## TiTa$_3$C$_2$P$_2$ in #156, at the lattice parameters of TiV$_3$C$_2$P$_2$
PBEsol results
phonon-limited basal-plane resistivity at 300 K: 8.810 uOhm cm
300 K lattice-scattering resistivity along c: 8.329 uOhm cm
λ: 0.229
electron mean free path (EMFP) at 300 K: 17.20 nm

## Y$_2$Al$_2$Se in #166
PBEsol results
elastic stiffness c44: 56.93 GPa
orientationally averaged unscreened plasma frequency: 2.684 eV
ω$_p$ (basal plane): 2.648 eV
intraband plasma frequency ω$_p$ (E ∥ c): 2.757 eV
product of resistivity and electron mean free path, averaged over directions: 38.33 10⁻¹⁶ Ω m²
basal-plane resistivity scaling figure of merit (ρ$_{0λ}$): 38.15 10⁻¹⁶ Ω m²

## BaSe$_2$S in #113
PET-OMat-S (machine-learned potential) results
bulk modulus: 30 GPa

## PtAu$_4$ in #87, ε$_{biax}$ = +1.5% in the (100) plane
PBEsol results
mean atomic volume: 16.7 Å3/atom

## CdBeZn$_2$S$_4$ in #160, at the lattice parameters of MgBeZn$_2$S$_4$
r²SCAN results
calculated electronic band gap: 2.46 eV

## Mn$_3$Ga$_2$Al in #65, applied [010]–[001] shear of +1.5%
r²SCAN results
total magnetic moment per atom: 1.40 μB/atom

## TiSnO$_4$ in #119, ε$_{biax}$ = +4.5% in the (001) plane
LDA results
strain-induced change in total energy: 37.20 meV/atom
average in-plane stress (σ$_{xx}$ + σ$_{yy}$)/2 (tensile > 0): 10.62 GPa

## In$_2$STe$_2$ in #8
PBEsol results
mean atomic volume: 32.1 Å3/atom

## V$_4$Pt in #166
PBEsol results
remark: doubtful
intraband plasma frequency ω$_p$ (E ∥ c): 4.850 eV

## ScPt$_2$Zn$_3$ in #191
PBEsol results
remark: without LO-TO splitting
ω$_{max}$(Γ): 296 1/cm

## NbBSe in #166, +1.5% strain applied along the [1$\bar{1}$00] axis
rVV10 results
remark: without LO-TO splitting
ω$_{max}$(Γ): 633 1/cm

## Mg2AgInSe4 in I-42m
PET-OMAD-S (machine-learned potential) results
bulk modulus: 48 GPa

## Ta3W2Ti in P4/mmm
PBEsol results
minimum optical phonon frequency ω$_{min}$ at the Γ point (imaginary modes negative): 67.03 1/cm
phonon-limited basal-plane resistivity at 300 K: 19.05 uOhm cm
300 K lattice-scattering resistivity along c: 47.51 uOhm cm
λ: 0.892
electron mean free path (EMFP) at 300 K: 3.512 nm

## Ca$_2$Sn$_2$AsP in #99
HSE03 results
calculated electronic band gap: 0.00 eV

## BeAg2GeS4 in I-42m, No. 121, fixed BeAg2SnS4 cell
PBEsol results
minimum optical phonon frequency ω$_{min}$ at the Γ point (imaginary modes negative): 53.24 1/cm

## AgCuBr6 in R-3
HSE06 results
mean atomic volume: 27.9 Å3/atom